When Ga1 Mg12 Pd6 (R-3) is calculated with DFT-r2SCAN, the imaginary dielectric function ε_2 (interband only) at 3 eV is 7.4 and the imaginary dielectric function ε_2 (interband only) at 5 eV is 3.2. We ran DFT-r2SCAN on the 121Sb Mössbauer effect in Ba1 F6 Sb1 (C2/m) and found that its isomer shift at Sb nuclei (InSb standard) is -2.67 mm/s, its e²qQ for Sb is -0.02 mm/s, its electric field gradient (EFG) V_zz at antimony nuclei is 0.037 ×10²¹ V/m² and its η of the EFG at Sb is 0.14. When Ga1 Nb1 S2 (P-6m2) is calculated with DFT-r2SCAN, the PDOS(E_F) of gallium 4s orbitals per eV per atom of Ga is 0.017, the PDOS(E_F) of gallium 4p orbitals per eV per atom of Ga is 0.14, the PDOS(E_F) of niobium 4d orbitals per eV per atom of Nb is 0.18 and the PDOS(E_F) of sulfur 3p orbitals per eV per atom of S is 0.035. When Ba8 In2 Rh1 (C2/m) is calculated with DFT-r2SCAN, the electric field gradient (EFG) V_zz at rhodium nuclei is -7.69 ×10²¹ V/m², the η of the EFG at Rh is 0.63, the electric field gradient (EFG) V_zz at indium nuclei is 4.54 ×10²¹ V/m², the η of the EFG at In is 0.78, the magnitude of the In quadrupole coupling constant is 84.7 MHz and the highest NQR transition frequency for In is 13.4 MHz.